First-principles data

Al3 Au4 Ba2 In1 (space group P-4m2)
functional: DFT (r2SCAN)
formation energy: -0.64 eV per atom